Ti₇Co₆ [#166] | SevenNet-0 (machine-learned potential) | enthalpy of formation -0.40 eV atom⁻¹
dibarium silicate [#11] | r2SCAN+D4 | enthalpy of formation -3.23 eV atom⁻¹ [expt.: Ba2SiO4 (Pnma): formation enthalpy = -2287.8 kJ/mol (298 K)]
AgCd₂GaO₄ [#121], (100) face, 10.2 Å thick layer | DFT (PBEsol) | calculated energy band gap 0.40 eV
Zr₄NbGa₃ [#140] | r2SCAN+SOC | electronic density of states near the Fermi level (within about 0.4 eV) 0.911 states/eV per atom
LiCNS [Pnma], neutral C-on-S antisite, 32-atom cell | HSE06 hybrid DFT (remark: doubtful) | calculated maximum gap around the Fermi energy 2.424 eV
Pd3In [Pm-3m], Nb substituting for In, 1 in 8 | v2-sregTM | electronic density of states near the Fermi level (within about 0.4 eV) 0.615 states/eV per atom
CuInSTe [Cc], (010) surface, 8.2 Å film | PET-MAD-S 1.6 (machine-learned potential) | surface energy σ 0.41 J m⁻²
Bi₂SSeI₂ [#6], ultrathin sheet, 3L | DFT-LDA | conduction-band effective mass 0.22 mₑ
Hf₂CN₄ [#164], (112̄0) face, 5.3 Å thick layer | r2SCAN meta-GGA | EA 3.08 eV
AuBi, (001)-oriented film, ~12 Å thick, outermost Au replaced by Pd | DFT (PBEsol) | mean nearest-neighbour (NN) spacing 2.771 angstrom | thickness between the outermost atoms 8.858 angstrom | substituent–host nearest-neighbor distance in the film 2.759 angstrom
CaCu3O4 [Cmmm] | DFT (PBEsol) | electronic density of states near the Fermi level (within about 0.4 eV) 0.354 states/eV per atom | spin polarisation of the electronic states near the Fermi level 3.14 % | maximum site-projected spin moment 0.150 μB
Zr₈CN₇ [#123], neutral nitrogen monovacancy (V_N) (site 4 of 4), 32-atom cell, chemical potentials of the pure elements | r2SCAN meta-GGA | defect formation energy 3.50 eV
MgScNi₄ [#216], neutral scandium-on-magnesium antisite (Sc_Mg), 24-atom supercell | optB86b-vdW | electronic density of states near the Fermi level (within about 0.4 eV) 0.811 states/eV per atom
HfRh₆Al₅ [#65] | DFT (PBEsol) | bulk modulus 208 GPa
Ca₂YGa₆ [#191], (101̄0) face, 12.7 Å thick layer | DFT-LDA | surface energy σ 1.23 J m⁻²
MgTiGa₂ [#123], aluminum substituting for magnesium (Al_Mg), 1 out of 8 | MS-B86bl | electronic density of states near the Fermi level (within about 0.4 eV) 0.425 states/eV per atom
MnRh₂Ga₄ [#123], neutral gallium-on-rhodium antisite (Ga_Rh) (site 1 of 2), 28-atom supercell | PBEsol+DMFT | largest screened d-shell local moment in the paramagnetic phase 2.835 μB | maximum short-time (τ = 0) d-shell moment 3.161 μB
HfPt₇ [#139], (100) face, 9.9 Å thick layer | vdW-DF3-opt2 | calculated energy band gap 0.00 eV
ZrNi₅B₂ [#71] | PET-OMat-S (machine-learned potential) | bulk modulus 217 GPa
Zr₂PS₂ [#166], chlorine substituting for sulfur (Cl_S), 1 out of 14 | rev-vdW-DF2 (remark: doubtful: it includes the strain energy of another functional's geometry) | energy of substitution -0.41 eV
Hf₄Mn₂Fe₅Co [#12] | DFT (PBEsol) | ρ_calc 11.92 g cm⁻³ | mean nearest-neighbour (NN) spacing 2.552 angstrom | a 8.463 angstrom | b-axis length 4.837 angstrom | c 8.394 angstrom | angle between the a and c axes of the conventional cell 109.6 °
Y₃RhIn₂Al₃ [#189], (101̄0) face, 6.2 Å thick layer | r2SCAN meta-GGA | surface energy σ 1.24 J m⁻²
Zr₂Ni₃ [#64] | r2SCAN+rVV10 | V/N 15.0 A^3/atom
Nb₄Rh₅As₅ [#82], selenium substituting for arsenic (Se_As) (8-fold site), 1 out of 15 | r2SCAN+D3(BJ)-ATM | energy of substitution 0.50 eV
Y2Sc2Ge2N [I4/mmm], (100) surface, 4.3 Å film | HSE06 hybrid DFT | workfunction 2.68 eV
K₂SrSnBr₆ [#146], gallium substituting for tin (Ga_Sn), 1 out of 4 | DD-r2SCANH | calculated gap between the highest occupied and lowest unoccupied levels 2.239 eV | total magnetization of the cell 1 μB | maximum site-projected spin moment 0.419 μB
delafossite CuAlO2 [R-3m], Ga substituting for Cu, 1 in 7 | optB86b-vdW | calculated maximum gap around the Fermi energy 1.029 eV | calculated gap between the highest occupied and lowest unoccupied levels 1.029 eV
Ga2TeS [Cm] | vdW-DF2 | V/N 30.5 A^3/atom
CdIn2SiAs4 [I-42m] | GW (G0W0@r2SCAN) | calculated energy band gap 0.92 eV
gamma-Nb4N3 [I4/mmm], P substituting for N (site 2 of 2), 1 in 15 | HSE06 hybrid DFT | electronic density of states near the Fermi level (within about 0.4 eV) 0.346 states/eV per atom
Ca₄La [#166] | r2SCAN meta-GGA | electronic density of states near the Fermi level (within about 0.2 eV) 1.451 states/eV per atom
ScBr₂I [#12], ultrathin sheet, 2L | HSE06+D3 | E_vac − E_VBM 7.50 eV